First-principles data

Mg4Pb4Te3SSe4 (P1)
functional: GGA-PBEsol
hole mass (harmonic mean over directions): 0.558 m_e

AsBrSe (P3m1)
functional: r2SCAN+D3(BJ)
hole mass (harmonic mean over directions): 0.715 m_e
median energy of the optical transitions: 3.582 eV

C3H3BrN2O3 (P2_1/m)
functional: LDA
hole mass (harmonic mean over directions): 2.841 m_e

Cl6SnZn (P312)
functional: r²SCAN
remark: doubtful
hole mass (harmonic mean over directions): 1.061 m_e

As4GeS8 (F-43m)
functional: vdW-DF3-opt2
hole mass (harmonic mean over directions): 0.651 m_e
shear modulus (Hill average): 9.11 GPa
Young's modulus (Hill average): 25.57 GPa
elastic constant C11: 52.58 GPa
elastic constant C12: 39.66 GPa

C2Cl4N3P (Cmcm)
functional: rVV10
hole mass (harmonic mean over directions): 1.681 m_e

AuCsTe (Cmcm)
functional: GGA-PBEsol
hole mass (harmonic mean over directions): 0.594 m_e

BaO9Sr2Ti3 (P-3m1), (0001) biaxial strain, ε = +0.8%
functional: mBJ
hole mass (harmonic mean over directions): 1.367 m_e